| Formula | Space group | System | Method | Remark | Result |
|---|---|---|---|---|---|
| orthorhombic Sr2ZrTiO6 | #38 | under an applied pressure of 2 GPa | PW91 | - | calculated min. direct gap 3.050 eV |
| monoclinic Ta2WMoS8 | #8 | sheared by +4.5% between the [010] and [100] axes | LDA | - | calculated energy gap 0.00 eV |
| rhombohedral ScBi2MnO6 | #146 | - | SevenNet-l3i5 (machine-learned potential) | without LO-TO splitting | highest-frequency Γ mode without LO–TO splitting 586 cm⁻¹ |
| AgF | I4/mmm | on the lattice of HgF | r2SCAN+D3(BJ) | - | mean distance to the closest neighbouring atom 2.427 angstrom; avg. 1NN shell distance (Ag site) 2.427 angstrom |
| orthorhombic InAlPSb | #25 | +2% biaxial strain in (001), no Poisson relaxation | PBE | - | mean distance to the closest neighbouring atom 2.584 angstrom; smallest first-neighbour distance of antimony 2.689 angstrom; d_max from Sb to its first coordination shell 2.821 angstrom |
| trigonal Ge2SbGaTe5 | #156 | +0.8% (0001) biaxial strain | rev-vdW-DF2 | - | V/N 28.6 Å³/atom |
| Sb2Se3 | - | two-dimensional crystal, +2% uniaxial strain along the shortest lattice vector | PBEsol | - | me* 0.12 m₀ |
| tetragonal Be12Hf | #139 | - | LDA | doubtful: it includes the strain energy of another functional's geometry | formation energy -0.15 eV atom⁻¹ |